r2SCAN+rVV10 run on S/Ta(110) (single adatom) finished: shortest interatomic distance to Ta at the top of the lowest hopping barrier = 2.39 Å, adatom z coordinate at the saddle point of the easiest hop, with the clean surface's topmost atom at z = 0 = 1.81 Å, Bader charge in the transition state (TS) of the easiest hop = -1.03 e, abs(μ_spin) on the adatom (Hirshfeld, easiest-hop saddle) = 0.00 Bohr magnetons